optB88-vdW//rev-vdW-DF2 gives Si₃H₈(ads) → SiH₃SiH₂(ads) + SiH₃(ads) on Si-terminated TiSi₂(111) (C54 phase) precovered with 5.9×10¹⁴ I atoms/cm² (1.36 nm² cell) (remark: the same calculation in rev-vdW-DF2 missed its lab check on clean surfaces' barriers; it may split as it lands; the layer has a lower arrangement that the search missed; the layer rearranges into a higher form than its reference, and a lower one may exist) an E_a from the adsorbed reactant of 1.54 eV. rev-vdW-DF2 predicts that ZrCp(NMe2)3 adsorbed on W(110), with half a layer of O in threefold hollows (2×1) (coverage 0.88 per nm², intact) (remark: at best metastable, as a reacted form is lower in r2SCAN+rVV10) has a shortest bond from adsorbate Zr to surface O of 2.20 Å. HSE06 ΔSCF on r2SCAN geometries predicts that an O atom (of a hydroxyl; neighbours In at 2.08 Å (which has 5 O), In at 2.24 Å (6 O); H at 0.990 Å; 0.99 Å from the defect) at interstitial H (charge -1; as a hydroxyl; nearest metals In at 2.6 Å, In at 2.6 Å, In at 3.0 Å, In at 3.0 Å and Ga at 3.2 Å) in amorphous indium-gallium oxide (3:1 In:Ga) (remark: a learned potential made the glass; it may ionize in a larger cell; metals trap two of the electrons, and in HSE06 such forms are almost never as stable as charge +1; includes a lasting rearrangement of the glass; without the cell's charged background, about 0.2 eV higher per unit of positive charge) has an O 1s core-level shift (CLS) from the mean O binding energy in the pristine film of 0.89 eV. HSE06 on r2SCAN+rVV10 geometries gives wz-AlN:Be,Ti with 4.17% Be and 4.17% Ti as percentages of all cation sites (stress-free, one quasi-random Al44Be2Ti2N48 cell, uniform polarization reversal through the layered hexagonal structure) (remark: not checked against measurements) a polarisation switching barrier of 194.2 meV per formula unit. HSE06 gives N_O point defect close to the interface of amorphous Al₂O₃ on amorphous In₃GaZn₂O₈ (2.4 Å into the amorphous In3GaZn2O8 from interface 1, at a site bonded to 2 Ga + 1 Zn) (remark: one site in one model; this method missed its lab check) an isotropic N-14 hyperfine coupling constant of the atom with the largest spin density, charge state +2 of 37.7 MHz. HSE06 gives a complex of Hf replacing Al and N replacing O in corundum (Al₂O₃) (charge -1, spin 1/2, about C1 symmetry, nucleus: O with 3 Al at 1.79 to 1.99 Å and 1 Hf at 2.08 Å, 2.08 Å from the atom with the most spin) a ¹⁷O hyperfine coupling (A_xx + A_yy + A_zz)/3 of 2.48 MHz, a uniaxial hyperfine constant b of the oxygen-17 nucleus (A∥ = a + 2b) of -5.75 MHz, an atomic spin population (Voronoi partitioning) of 0.071 electrons and a l = 1 component of the spin population in the atom's PAW sphere of 0.013 electrons. ωB97M-V//ωB97X-D3(BJ) predicts that the gas-phase ligand exchange NbHF4 + BH3 → NbH2F3 + BH2F (remark: not checked against measurements) has an enthalpy change of the reaction at 298 K of 23.0 kJ/mol, a Δ_rG(100 °C, 1 bar) of 17.7 kJ/mol, a Δ_rG(200 °C, 1 bar) of 16.5 kJ/mol, a Δ_rG(300 °C, 1 bar) of 15.4 kJ/mol and a Δ_rG(400 °C, 1 bar) of 14.3 kJ/mol. r2SCAN+rVV10 gives the etch step (*Si)2GeH2 → the surface without it + GeH2(g) (GeH2 leaving; once the site has reacted with 1 H2) on (100)-oriented Si₀.₅Ge₀.₅ with a 2×1 surface whose dimer atoms each carry one H (at the Ge that starts bonded to H at 1.53, H at 1.54, Si at 2.39 and Si at 2.40 Å, whose 2.40 Å bond breaks, whose 2.39 Å bond breaks, 1.22 nm² cell) (remark: one random arrangement of the alloy) a ΔZPE of reaction to the separated products of -0.18 eV. rev-vdW-DF2//r2SCAN+rVV10 gives SiHMe3 adsorbed on bare β-Si3N4(0001) (coverage 0.67 per nm², intact) (remark: not checked against measurements; the surface is metastable, as it has a lower form; at best metastable, as a reacted form is lower in r2SCAN+rVV10) an adsorption energy, defined as E(adsorbate/surface) − E(surface) − E(free adsorbate) of -1.37 eV. HSE06 predicts that a complex of In replacing Hf and a Li interstitial defect in monoclinic HfO₂ (in its lowest form at each charge) (remark: not checked against measurements) has a defect relaxation volume in charge state +1 at E_F = E_VBM of 6.2 Å³ and a defect relaxation volume in charge state +1 at E_F = E_CBM of 6.2 Å³. PBEsol ΔSCF on r2SCAN geometries predicts that Si on Hf's site next to interstitial H in HfSiO4 in I41/amd (charge -1, atom: O with 1 Si at 1.58 Å and 1 Hf at 2.06 Å, 1.8 Å from the defect) (remark: such values missed their lab check) has a binding-energy shift of the O 1s photoemission peak from its position in the defect-free material of -1.55 eV. DD-RSH-CAM gives P replacing In in InAl₃As₄ in P4̄3m (an ordered alloy) a spectral width of the emission at T = 300 K (h⁺ capture, initial q = 0) of 0.23 eV. rev-vdW-DF2 predicts that an ordered monolayer of the carboxylic acid C8H8O2 (R-COOH → RCOO* + ½ H2, R = benzyl) on pristine Cu(111) (remark: not checked against measurements; a small difference, which magnifies errors) has a reaction energy per additional molecule as coverage goes from 3.64 to 4.55 nm⁻² (negative if favourable) of -1.2 eV and a reaction energy per additional molecule as coverage goes from 4.55 to 5.21 nm⁻² (negative if favourable) of 1.8 eV. HSE06-D3(BJ)//r2SCAN+rVV10 with a CCSD(T) cluster correction gives the reaction O-BH2* + H2O → O-BH(OH)* + H2 (co-reactant's ligand exchange; following O-H* + BH3 → O-BH2* + H2; the grafted B is bonded to one O of the surface) on low-cristobalite SiO₂(101) carrying 4.9 single (Q³) SiOH groups per 100 Å² (1.63 nm² cell) (remark: not checked against measurements) an adsorption energy E_ads of the reactant (negative = exothermic) of -0.83 eV, an overall reaction energy ΔE (isolated reactants → isolated products) of -1.31 eV, a reaction energy from isolated reactants to adsorbed products (before desorption) of -1.36 eV and a desorption energy of the gaseous byproduct of 0.05 eV. binary-encounter-Bethe (BEB) theory on G0W0 levels//ωB97X-D3(BJ) predicts that gaseous CH2Br2 (name: dibromomethane) (remark: this method missed its lab check) has a maximum total electron-impact ionization cross section of 11.3 Å². rev-vdW-DF2 gives cleavage of AlCl₃* into AlCl₂* + Cl* on a D0₂₃ ZrAl₃(110) slab terminated by Al a transition-state Al–Cl bond length for the bond being broken of 2.97 Å, an imaginary frequency of the transition state (magnitude, rigid slab) of 81 1/cm, a q_Bader(ads) at the TS of -1.44 e and an E_ZPE(TS) − E_ZPE(IS) of -0.01 eV.